Simulation summary

Compound & Method & Remark & Static relative permittivity \\
\hline
amorphous Ge25Se48Te27 & r2SCAN & a learned potential made the glass & 12.2 \\
amorphous zirconium silicon oxide (Si/(Zr+Si) = 0.24) & r2SCAN & a learned potential made the glass & 16.2 \\
a-Se₀.₇₆Ge₀.₁₆As₀.₀₈ & r2SCAN & a learned potential made the glass & 8.20 \\
a-In₀.₅₆Hf₀.₂₈Mg₀.₁₆Ox & r2SCAN & a learned potential made the glass & 16.0 \\
a-Sn₀.₄₁Ga₀.₂₇In₀.₁₈Al₀.₁₄Ox & r2SCAN & a learned potential made the glass & 13.6 \\
a-Te₀.₄₁Ge₀.₂₉S₀.₂₃Se₀.₀₇ & r2SCAN & a learned potential made the glass & 16.0 \\
a-Hf₀.₃₈Si₀.₂₈Zr₀.₂₆Ta₀.₀₈Ox & r2SCAN & a learned potential made the glass & 13.4 \\
amorphous indium tin gallium oxide (Sn/(In+Sn+Ga) = 0.38, Ga/(In+Sn+Ga) = 0.06) & r2SCAN & a learned potential made the glass & 15.3 \\